Calculated properties

Crystal & Symmetry & Functional & Result \\
\hline
Mg2ZrIn4 & I4/mmm & DFT (r2SCAN) & occupation n_4d per Zr atom 3.5; mean energy of the filled zirconium 4d states measured from the Fermi level -1.83 eV; occupation n_5s per In atom 1.3; mean energy of the filled indium 5s states measured from the Fermi level -5.82 eV; occupation n_5p per In atom 2.4; mean energy of the filled indium 5p states measured from the Fermi level -2.93 eV \\
C18H12F4MnN2O6 & P-1 & r2SCAN+rVV10 & occupation n_2p per C atom 2.4; mean energy of the filled carbon 2p states measured from the valence band edge -6.35 eV; occupation n_2p per O atom 4.8; mean energy of the filled oxygen 2p states measured from the valence band edge -5.17 eV; occupation n_2p per F atom 5.0; mean energy of the filled fluorine 2p states measured from the valence band edge -7.35 eV \\